DFT results

When the 193Ir Mössbauer spectrum of BaAg2IrBr8 (P-1) is calculated with r2SCAN+rVV10, the quadrupole splitting ΔE_Q of Ir is -1.19 mm/s, the electric field gradient V_zz at Ir is -7.32 ×10²¹ V/m² and the η of the EFG at Ir is 0.56. When gold-197 Mössbauer spectra of Au2InSn (Pmmn, #59) is calculated with r2SCAN, the quadrupole splitting ΔE_Q of Au is -1.57 mm/s, the electric field gradient V_zz at Au is -14.8 ×10²¹ V/m² and the η of the EFG at Au is 0.11.